Relaxed structures from a DFT study of Be on In's site next to Sn on In's site in InP (F-43m)

They can include metastable forms, forms that only their symmetry keeps from distorting, and reference structures, such as a clean host or a free molecule. Many lattices were held, and may come from another functional. Learned potentials proposed many of the starting structures, and made any amorphous part.

A supercell with the defect (1 Be, 30 In, 32 P and 1 Sn atoms), relaxed in r2SCAN:
64
Lattice="0 0 11.8134 0 11.8135 0 -11.8135 0 0" pbc="T T T"
In -0.008 0.008 0
In -2.943 2.945 0.007
In -5.898 5.898 0.004
In -8.866 8.866 0.004
P -10.357 1.486 1.499
P -4.424 1.476 1.491
P -7.353 4.406 1.495
P -1.476 4.425 1.492
P -10.329 7.377 1.487
P -4.407 7.353 1.495
P -7.377 10.33 1.487
P -1.486 10.357 1.5
In -8.862 5.869 2.948
In -5.87 8.862 2.948
In -8.864 0.007 2.955
In -2.926 0.066 3.017
In -0.066 2.926 3.018
In -5.855 2.964 3.01
In -2.963 5.857 3.012
In -0.006 8.865 2.955
P -7.369 1.47 4.433
P -10.346 4.424 4.435
P -1.469 7.371 4.434
P -4.424 10.346 4.435
P -10.355 10.355 4.441
P -7.342 7.341 4.456
P -1.647 1.647 4.582
P -4.266 4.267 4.611
In -5.834 0.069 5.93
In -0.072 0.071 5.876
In -8.867 2.941 5.881
Sn -5.836 5.836 5.891
In -0.069 5.834 5.93
In -8.872 8.872 5.928
In -2.942 8.868 5.882
Be -2.929 2.928 5.959
P -4.269 1.631 7.226
P -1.631 4.269 7.226
P -10.34 1.483 7.379
P -7.357 4.432 7.378
P -10.364 7.358 7.368
P -4.431 7.356 7.378
P -1.484 10.341 7.38
P -7.357 10.364 7.367
In -2.978 0.064 8.797
In -5.809 2.918 8.807
In -0.063 2.978 8.796
In -2.917 5.808 8.808
In -8.862 0.009 8.85
In -8.871 5.93 8.863
In -5.929 8.871 8.861
In -0.009 8.862 8.85
P -7.356 1.488 10.307
P -1.475 1.476 10.327
P -10.347 4.414 10.308
P -4.421 4.421 10.343
P -7.379 7.38 10.347
P -1.488 7.356 10.308
P -10.337 10.337 10.335
P -4.415 10.347 10.308
In -5.897 0.002 11.808
In -8.861 2.945 11.807
In -0.002 5.897 11.808
In -2.946 8.861 11.808

A supercell with the defect (1 Be, 30 In, 32 P and 1 Sn atoms), relaxed in HSE06:
64
Lattice="0 0 11.8134 0 11.8135 0 -11.8135 0 0" pbc="T T T"
In -0.006 0.007 0.001
In -2.941 2.944 0.009
In -5.897 5.897 0.003
In -8.864 8.865 0.003
P -10.358 1.487 1.5
P -4.424 1.478 1.492
P -7.354 4.408 1.494
P -1.476 4.426 1.494
P -10.329 7.378 1.487
P -4.408 7.355 1.493
P -7.378 10.33 1.487
P -1.487 10.358 1.499
In -8.862 5.869 2.949
In -5.869 8.862 2.948
In -8.865 0.005 2.956
In -2.926 0.067 3.018
In -0.066 2.926 3.019
In -5.857 2.964 3.01
In -2.965 5.859 3.011
In -0.007 8.865 2.955
P -7.369 1.469 4.433
P -10.346 4.424 4.436
P -1.47 7.37 4.433
P -4.424 10.346 4.435
P -10.355 10.354 4.442
P -7.339 7.338 4.458
P -1.647 1.646 4.584
P -4.272 4.272 4.609
In -5.833 0.068 5.93
In -0.071 0.072 5.878
In -8.865 2.94 5.881
Sn -5.836 5.836 5.894
In -0.069 5.834 5.93
In -8.87 8.87 5.929
In -2.941 8.867 5.882
Be -2.932 2.932 5.955
P -4.267 1.631 7.225
P -1.631 4.267 7.225
P -10.339 1.484 7.379
P -7.355 4.433 7.376
P -10.363 7.357 7.368
P -4.433 7.355 7.376
P -1.483 10.34 7.38
P -7.358 10.364 7.368
In -2.976 0.064 8.797
In -5.806 2.918 8.807
In -0.063 2.977 8.795
In -2.919 5.805 8.806
In -8.861 0.009 8.851
In -8.872 5.928 8.863
In -5.929 8.872 8.862
In -0.008 8.86 8.85
P -7.355 1.489 10.307
P -1.475 1.476 10.328
P -10.349 4.415 10.308
P -4.42 4.419 10.343
P -7.379 7.379 10.345
P -1.489 7.355 10.305
P -10.337 10.337 10.334
P -4.415 10.349 10.308
In -5.897 0.003 11.809
In -8.861 2.946 11.808
In -0.002 5.898 11.809
In -2.945 8.861 11.806

A supercell with the defect (1 Be, 30 In, 32 P and 1 Sn atoms), relaxed in PBEsol:
64
Lattice="0 0 11.8134 0 11.8135 0 -11.8135 0 0" pbc="T T T"
In -2.942 2.943 0.009
In -5.898 5.898 0.004
In -8.866 8.867 0.004
P -10.359 1.487 1.498
P -4.424 1.476 1.493
P -7.352 4.405 1.495
P -1.475 4.425 1.494
P -10.33 7.378 1.487
P -4.405 7.352 1.496
P -7.378 10.33 1.488
P -1.486 10.359 1.498
In -8.86 5.869 2.948
In -5.869 8.861 2.949
In -8.866 0.007 2.954
In -2.925 0.066 3.017
In -0.065 2.926 3.018
In -5.853 2.966 3.014
In -2.965 5.854 3.015
In -0.006 8.866 2.953
P -7.369 1.47 4.432
P -10.347 4.424 4.435
P -1.469 7.371 4.432
P -4.423 10.347 4.435
P -10.357 10.358 4.44
P -7.344 7.344 4.456
P -1.653 1.653 4.585
P -4.253 4.254 4.619
In -5.834 0.069 5.929
In -0.073 0.072 5.875
In -8.865 2.941 5.88
Sn -5.834 5.834 5.895
In -0.07 5.834 5.929
In -8.873 8.873 5.929
In -2.942 8.867 5.882
Be -2.926 2.925 5.96
P -4.265 1.636 7.219
P -1.636 4.265 7.218
P -10.342 1.485 7.377
P -7.361 4.426 7.385
P -10.367 7.358 7.367
P -4.426 7.36 7.385
P -1.486 10.343 7.379
P -7.358 10.366 7.367
In -8.862 0.01 8.849
In -2.981 0.065 8.797
In -5.806 2.916 8.808
In -0.062 2.981 8.793
In -2.916 5.804 8.808
In -0.011 8.861 8.849
In -8.873 5.932 8.863
In -5.93 8.873 8.862
P -7.355 1.488 10.307
P -1.475 1.478 10.323
P -10.349 4.415 10.308
P -4.419 4.419 10.345
P -7.38 7.381 10.347
P -1.488 7.354 10.307
P -10.338 10.337 10.331
P -4.414 10.349 10.309
In -5.897 0.002 11.809
In -0.008 0.007 11.81
In -8.861 2.945 11.808
In -0.001 5.897 11.809
In -2.945 8.86 11.808

A supercell with the defect (1 Be, 30 In, 32 P and 1 Sn atoms), relaxed in RPBE:
64
Lattice="0 0 11.8134 0 11.8135 0 -11.8135 0 0" pbc="T T T"
In -2.941 2.942 0.009
In -5.898 5.898 0.003
In -8.865 8.866 0.003
P -10.362 1.489 1.502
P -4.425 1.476 1.494
P -7.349 4.404 1.497
P -1.475 4.425 1.494
P -4.402 7.349 1.496
P -10.329 7.378 1.487
P -7.377 10.329 1.487
P -1.49 10.363 1.502
In -8.86 5.869 2.948
In -5.869 8.859 2.947
In -8.865 0.008 2.952
In -2.926 0.072 3.025
In -0.072 2.924 3.026
In -5.848 2.969 3.018
In -2.967 5.849 3.019
In -0.007 8.867 2.953
P -7.368 1.469 4.432
P -10.347 4.425 4.436
P -1.468 7.37 4.432
P -4.426 10.346 4.435
P -10.358 10.36 4.442
P -7.339 7.339 4.457
P -1.665 1.664 4.6
P -4.246 4.248 4.631
In -5.831 0.073 5.931
In -0.077 0.077 5.873
In -8.865 2.942 5.881
Sn -5.831 5.831 5.895
In -0.074 5.831 5.932
In -8.872 8.872 5.926
In -2.942 8.866 5.881
Be -2.931 2.931 5.958
P -4.256 1.646 7.208
P -1.646 4.255 7.208
P -10.341 1.484 7.378
P -7.357 4.428 7.383
P -10.367 7.356 7.365
P -4.428 7.357 7.384
P -1.484 10.342 7.378
P -7.356 10.367 7.365
In -8.862 0.009 8.848
In -2.981 0.07 8.788
In -5.802 2.913 8.805
In -0.068 2.982 8.788
In -2.914 5.801 8.804
In -0.01 8.862 8.849
In -8.872 5.93 8.862
In -5.93 8.872 8.862
P -7.354 1.488 10.305
P -1.475 1.476 10.323
P -10.35 4.412 10.306
P -4.419 4.419 10.344
P -7.379 7.38 10.346
P -1.489 7.353 10.305
P -10.337 10.337 10.333
P -4.412 10.351 10.305
In -5.897 0.002 11.808
In -0.008 0.008 11.812
In -8.861 2.945 11.809
In -0.001 5.897 11.809
In -2.944 8.861 11.807
